Simulation summary

Q: What does r²SCAN give for an O atom (bonded to 1 In, 1 Ga and 1 Zn; 2.75 Å from the defect) at interstitial H (charge -1; as a hydroxyl; nearest metals Zn at 2.6 Å, In at 2.7 Å, Ga at 2.7 Å, Zn at 2.8 Å and Ga at 2.9 Å) in amorphous InGaZnO4 with a low mass density of 4.75 g cm⁻³ (remark: such values missed their lab check; a learned potential made the glass; metals trap two of the electrons, and in HSE06 such forms are almost never as stable as charge +1; includes a lasting rearrangement of the glass)?
A: The quadrupole coupling C_Q of ¹⁷O is 4.40 MHz and the field-gradient asymmetry η is 0.70.

Q: What does PBEsol on r2SCAN geometries give for the recoil ejection of F from the surface of α-cristobalite SiO2(101) with 4.9 F per nm² (kick 25° from the outward normal at a random open azimuth to the F atom, which has 1 F-Si bond to the surface and is outermost, 1.63 nm² cell at 0 K) (remark: not checked against measurements)?
A: The frozen-atom removal energy (to take neutral F far away with every atom frozen) is 7.38 eV.